Calculated properties

PBEsol gives Co impurity at the Σ5 (310)[001] symmetric tilt grain boundary in face-centered cubic Cu (one impurity atom per 0.81 nm²) (remark: the same calculation in r2SCAN missed its lab check) a segregation energy from a substitutional site in bulk Cu (negative if bound) (most stable site) of 0.17 eV.
DD-RSH-CAM predicts that an In dopant on a Mo site (InMo) in 2H-MoS2 (P6_3/mmc) (remark: a lower state may be missing; this method missed its lab check) has a highest stable charge of 0.00 e.